Computed values

HSE06+D3 run on H₃SBr in R3m, uniaxial strain ∥ [11̄00]: -3% finished: lowest optical-branch frequency at the BZ center (negative for an imaginary mode) = 110.8 cm^-1
HSE06 run on AgLaSrGe in F4̄3m finished: lowest optical-branch frequency at the BZ center (negative for an imaginary mode) = 74.94 cm^-1
PET-OMat-S (machine-learned potential) run on ordered RuNiGe₀.₅Si₀.₅ in P4mm finished: lowest optical-branch frequency at the BZ center (negative for an imaginary mode) = 114.1 cm^-1
r2SCAN run on HgK₂SiSSe₃ in Cm finished: lowest optical-branch frequency at the BZ center (negative for an imaginary mode) = 35.63 cm^-1
PBEsol run on platinum monoboride (PtB) in Cmcm finished: lowest optical-branch frequency at the BZ center (negative for an imaginary mode) = -98.19 cm^-1
PET-OMat-S (machine-learned potential) run on TiTaSiC₃ in P3m1 finished: lowest optical-branch frequency at the BZ center (negative for an imaginary mode) = 88.65 cm^-1
PBEsol run on PdOsAs in F4̄3m finished: lowest optical-branch frequency at the BZ center (negative for an imaginary mode) = 192.7 cm^-1
r2SCAN run on YZnSn2 in P4/nmm, +0.5% biaxial strain in the (001) plane finished: lowest optical-branch frequency at the BZ center (negative for an imaginary mode) = 49.19 cm^-1
rVV10 run on TiZr₂Te₆ in P3̄m1 finished: lowest optical-branch frequency at the BZ center (negative for an imaginary mode) = 21.93 cm^-1
CAM-B3LYP run on AgYSrS₂Se in Cmcm finished: lowest optical-branch frequency at the BZ center (negative for an imaginary mode) = 32.89 cm^-1
PET-OMat-S (machine-learned potential) run on SnCdAg₂STe₃ in Cm, under uniaxial strain of -3% in the [010] direction, other dimensions fixed finished: lowest optical-branch frequency at the BZ center (negative for an imaginary mode) = 23.98 cm^-1
PBEsol run on ZnCd4SSe4 in Imm2, +3% shear strain between [100] and [010] finished: lowest optical-branch frequency at the BZ center (negative for an imaginary mode) = 33.77 cm^-1